Calculations on a (110) slab of cesium hexachlorotungstate(IV) (thickness ~7 Å, F replacing the outermost Cl atoms) with rev-vdW-DF2 yield an E_vac − E_F of 3.50 eV.

With DFT-PBEsol, we obtain for Nb at the W position (Nb(W)) in a sheet of WSeTe (doped with 25% niobium) (remark: doubtful) an E_vac − E_F of 4.83 eV.

With SCAN, we obtain for B20 cobalt monogermanide(0 0 1) (d_slab = 9.1 Å) an E_vac − E_F of 4.56 eV.

Calculations on PbMgLi2(0001) (#194) (d_slab = 17.3 Å) with RPBE (remark: doubtful: the k-mesh, or the interpolation on it, may be too coarse) yield an E_vac − E_F of 2.93 eV.